Calculated properties

DFT-r2SCAN run on dissakisite-(La) (CaLaMgAl2Si3O12(OH)) finished: square root of the a-axis mean-square displacement of Mg at 298 K = 0.070 angstrom, Mg rms displacement from equilibrium along b, ⟨u_b²⟩^(1/2), at 298 K = 0.079 angstrom, rms thermal displacement of Mg atoms parallel to c at 298 K = 0.076 angstrom, square root of the a-axis mean-square displacement of Al at 298 K = 0.064 angstrom, Al rms displacement from equilibrium along b, ⟨u_b²⟩^(1/2), at 298 K = 0.056 angstrom, rms thermal displacement of Al atoms parallel to c at 298 K = 0.067 angstrom
DFT-r2SCAN run on 3R-CaSi2 finished: rms thermal displacement of Ca atoms parallel to c at 298 K = 0.081 angstrom, rms vibrational amplitude of calcium in a direction perpendicular to c at 298 K = 0.095 angstrom, rms thermal displacement of Si atoms parallel to c at 298 K = 0.082 angstrom, rms vibrational amplitude of silicon in a direction perpendicular to c at 298 K = 0.082 angstrom
r²SCAN+U run on BaCaFeF7 (space group P2/c) finished: square root of the a-axis mean-square displacement of Ba at 298 K = 0.107 angstrom, Ba rms displacement from equilibrium along b, ⟨u_b²⟩^(1/2), at 298 K = 0.111 angstrom, rms thermal displacement of Ba atoms parallel to c at 298 K = 0.095 angstrom, square root of the a-axis mean-square displacement of Ca at 298 K = 0.087 angstrom, Ca rms displacement from equilibrium along b, ⟨u_b²⟩^(1/2), at 298 K = 0.088 angstrom, rms thermal displacement of Ca atoms parallel to c at 298 K = 0.091 angstrom
DFT-r2SCAN run on orthorhombic Ca3(BH4)3(BO3) (space group Cmc2_1) finished: square root of the a-axis mean-square displacement of Ca at 298 K = 0.109 angstrom, Ca rms displacement from equilibrium along b, ⟨u_b²⟩^(1/2), at 298 K = 0.119 angstrom, rms thermal displacement of Ca atoms parallel to c at 298 K = 0.105 angstrom, square root of the a-axis mean-square displacement of H at 298 K = 0.196 angstrom, H rms displacement from equilibrium along b, ⟨u_b²⟩^(1/2), at 298 K = 0.201 angstrom, rms thermal displacement of H atoms parallel to c at 298 K = 0.199 angstrom
r²SCAN+rVV10 run on Te2Se (space group R3m) finished: rms thermal displacement of Te atoms parallel to c at 298 K = 0.156 angstrom, rms vibrational amplitude of tellurium in a direction perpendicular to c at 298 K = 0.111 angstrom, rms thermal displacement of Se atoms parallel to c at 298 K = 0.145 angstrom, rms vibrational amplitude of selenium in a direction perpendicular to c at 298 K = 0.124 angstrom
DFT-r2SCAN run on KCu3S2 (space group C2/m) finished: square root of the a-axis mean-square displacement of S at 298 K = 0.104 angstrom, S rms displacement from equilibrium along b, ⟨u_b²⟩^(1/2), at 298 K = 0.116 angstrom, rms thermal displacement of S atoms parallel to c at 298 K = 0.124 angstrom
r²SCAN+rVV10 run on (HNO3)(XeF2) (space group Pnma) finished: square root of the a-axis mean-square displacement of Xe at 298 K = 0.143 angstrom, Xe rms displacement from equilibrium along b, ⟨u_b²⟩^(1/2), at 298 K = 0.167 angstrom, rms thermal displacement of Xe atoms parallel to c at 298 K = 0.170 angstrom, square root of the a-axis mean-square displacement of N at 298 K = 0.147 angstrom, N rms displacement from equilibrium along b, ⟨u_b²⟩^(1/2), at 298 K = 0.174 angstrom, rms thermal displacement of N atoms parallel to c at 298 K = 0.173 angstrom
DFT-r2SCAN run on hexagonal HoMn6Sn6 (space group P6/mmm) finished: rms thermal displacement of Ho atoms parallel to c at 298 K = 0.102 angstrom, rms vibrational amplitude of holmium in a direction perpendicular to c at 298 K = 0.089 angstrom, rms thermal displacement of Mn atoms parallel to c at 298 K = 0.083 angstrom, rms vibrational amplitude of manganese in a direction perpendicular to c at 298 K = 0.087 angstrom, rms thermal displacement of Sn atoms parallel to c at 298 K = 0.077 angstrom, rms vibrational amplitude of tin in a direction perpendicular to c at 298 K = 0.092 angstrom